{"formula": "monoclinic Ga4B2N4AsP", "sg": "#8", "xc": "HSE06", "calculated band gap [eV]": 1.90}
{"formula": "triclinic C16H11ISe", "sg": "#1", "xc": "LDA", "calculated band gap [eV]": 1.04}
{"formula": "CSe2", "sg": "Pnma", "case": "at 4 GPa", "xc": "HSE06+D3", "calculated band gap [eV]": 2.00}
{"formula": "monoclinic Ni3Al3Co2", "sg": "#6", "xc": "r2SCAN", "calculated band gap [eV]": 0.00}
{"formula": "monoclinic PbGeGa2F10", "sg": "#5", "xc": "HSE06", "calculated band gap [eV]": 5.26}
{"formula": "tetragonal MnRbSb", "sg": "#129", "xc": "PBEsol+DMFT", "remark": "not the ground state", "calculated band gap [eV]": 0.00}
{"formula": "orthorhombic ordered Cd0.75Hg0.25S", "sg": "#38", "case": "+0.75% biaxial strain in the (010) plane", "xc": "DD-PBE0", "calculated band gap [eV]": 1.60}
{"formula": "SrPd3B", "sg": "Imma", "case": "on the lattice of SrNi3B", "xc": "r2SCAN", "calculated band gap [eV]": 0.00}
{"formula": "rhombohedral Ga2Y2Sc3N7", "sg": "#160", "xc": "HSE06", "calculated band gap [eV]": 1.40}
{"formula": "tetragonal Cd3SeTe2", "sg": "#139", "xc": "HSE06", "calculated band gap [eV]": 0.00}
{"formula": "rhombohedral COS", "sg": "#160", "xc": "r2SCAN", "calculated band gap [eV]": 5.10}
{"formula": "trigonal NbTaSrBa3O9", "sg": "#156", "xc": "HSE06", "calculated band gap [eV]": 4.74}